First-principles data

With GGA-PBEsol, we obtain for a 2D sheet of monoclinic ordered WS1.5Se0.5 (Cm) (3 layers) (remark: doubtful) an electron band mass of 0.52 m₀.
With PBE+D3(BJ), we obtain for a 2D sheet of monoclinic ordered Sn0.75Ge0.25S2 (P2/m) (1 layer) an electron band mass of 0.40 m₀.
Calculations on a 2D sheet of monoclinic Bi2Sb2SeSTe4 (Cm) (2 layers) with optB88-vdW yield an electron band mass of 0.12 m₀.
Calculations on Ba6SiGeO10 (I-42m) with GGA-PBE yield an electron band mass of 0.51 m₀.